Calculated properties

At the RPBE on rescaled r2SCAN geometries level, the V_N–F complex in TiTaN₂ in I4₁/amd, No. 141 (F next to 3 Ta and 3 Ti and 12 N) (remark: not checked against measurements; the real crystal is probably full of vacancies, unlike this ideal one) shows a ZPE-uncorrected E_bind(F_i–vacancy) with attraction taken as positive of 3.71 eV and a trapping energy of interstitial fluorine at the vacancy (positive if trapping is favourable, including r2SCAN zero-point energy) of 3.75 eV.

At the DFT-r2SCAN level, the V_Ta–F complex in tantalum diboride (TaB₂) in P6/mmm, No. 191 (F next to 1 B, host B displaced off the lattice sites) (remark: not checked against measurements; the real crystal is probably full of vacancies, unlike this ideal one) shows a ZPE-uncorrected E_bind(F_i–vacancy) with attraction taken as positive of 3.61 eV and an interstitial F–vacancy binding energy including zero-point energy (positive = attractive) of 3.60 eV.

At the DFT-r2SCAN level, the V_C–F complex in hafnium(IV) carbide (HfC) in Fm3̄m, No. 225 (F next to 6 Hf) (remark: not checked against measurements) shows a ZPE-uncorrected E_bind(F_i–vacancy) with attraction taken as positive of 4.98 eV and an interstitial F–vacancy binding energy including zero-point energy (positive = attractive) of 4.98 eV.